* orthorhombic Pca2_1 HfO$_{2}$:Ce with Ce on 12.5% of cation sites and the dopants put into adjacent cation planes in turn, the planes normal to the polar phase's c axis, no applied stress, Hf$_{28}$Ce$_{4}$O$_{64}$ supercell, polarization reversed uniformly by way of the tetragonal phase: r2SCAN+rVV10 mean anion displacement relative to the cations 0.535 Å, anion effective charge Z$_{eff}$ averaged over its displacement -1.94 e
* gaseous BMe2(OSiMe3), name: dimethyl(trimethylsiloxy)borane: B2GP-PLYP-D3(BJ)//ωB97X-D3(BJ) (remark: not checked against measurements) vertical ionization energy 9.77 eV, adiabatic IP 9.01 eV